Calculations on Sn$_2$Pb$_3$SSe$_4$ [Cm, #8] with r2SCAN yield an average distance from the Pb site to its 6 nearest neighbors of 3.069 Å.

Calculations on MnPbS$_2$ [C2/m, #12] with PBE yield an average distance from the Pb site to its 6 nearest neighbors of 2.975 Å.